Computed values

DFT-PBEsol gives Sb migration by the interstitial mechanism in BN in F-43m (path: the lowest for long-range travel, charge -1) (remark: a rival form or path lies close; not checked against measurements) a migration volume (positive if pressure raises the barrier) of 5.3 Å³, a slope of the migration barrier with tensile biaxial strain in the (001) plane (minimum over orientations) of -409 meV/%, a slope of the migration barrier with tensile biaxial strain in the (001) plane (maximum over orientations) of 26 meV/%, a slope of the migration barrier with tensile strain under uniaxial stress along [110] (minimum over orientations) of -238 meV/% and a slope of the migration barrier with tensile strain under uniaxial stress along [110] (maximum over orientations) of 115 meV/%.
DFT-PBEsol predicts that palladium diffusing interstitially in rhombohedral LaAlO₃ in R3̄c (path: the lowest for long-range travel, charge +2) (remark: rough, as the host's stress is far from linear; depends on the cell's size; not checked against measurements) has a migration volume (positive if pressure raises the barrier) of 4.4 Å³, a slope of the migration barrier with tensile biaxial strain in the (001) plane of -222 meV/%, a slope of the migration barrier with tensile strain under uniaxial stress along [100] (minimum over orientations) of -196 meV/% and a slope of the migration barrier with tensile strain under uniaxial stress along [100] (maximum over orientations) of 55 meV/%.